{"compound": "FeCo4Ni", "space_group": "P6/mmm", "method": "rVV10", "E_form [eV atom⁻¹]": 0.07}
{"compound": "zirconium silicon selenide (ZrSiSe)", "space_group": "P4/nmm", "method": "PET-OMAD-S (machine-learned potential)", "E_form [eV atom⁻¹]": -1.19}
{"compound": "ordered CuAlSe1.5Te0.5", "space_group": "Pm", "method": "r2SCAN+D3(BJ)", "remark": "doubtful: it includes the strain energy of another functional's geometry", "E_form [eV atom⁻¹]": -0.46}
{"compound": "Sr6AgIn", "space_group": "I4/mmm", "method": "OFR2", "remark": "doubtful: it includes the strain energy of another functional's geometry", "E_form [eV atom⁻¹]": -0.17}
{"compound": "LiAg2TaSe4", "space_group": "P-42m", "method": "DFT (PBEsol)", "E_form [eV atom⁻¹]": -0.58}
{"compound": "Sc2MnS", "space_group": "Cmcm", "method": "PET-OMat-S (machine-learned potential)", "remark": "doubtful: it relaxed to a cell whose proportions differ from the given one's by over 8%", "E_form [eV atom⁻¹]": -0.93}
{"compound": "Mo3B2", "space_group": "P4/mbm", "method": "r2SCAN meta-GGA", "E_form [eV atom⁻¹]": -0.39}
{"compound": "IrNi3Ge2Si2", "space_group": "Pm", "method": "WC", "remark": "doubtful: it includes the strain energy of another functional's geometry", "E_form [eV atom⁻¹]": -0.47}
{"compound": "LiH3N3C3O3Cl", "space_group": "R3m", "method": "HSE06 hybrid DFT", "E_form [eV atom⁻¹]": -0.91}
{"compound": "Lu3Pb7", "space_group": "Cmmm", "method": "DFT (PBEsol)", "E_form [eV atom⁻¹]": -0.27}
{"compound": "Fe3Mo", "space_group": "Pm-3n", "method": "DFT (PBEsol)", "E_form [eV atom⁻¹]": 0.06}
{"compound": "VNb2WSe8", "space_group": "Pmm2", "method": "DFT-LDA", "remark": "doubtful: it includes the strain energy of another functional's geometry", "E_form [eV atom⁻¹]": -0.75}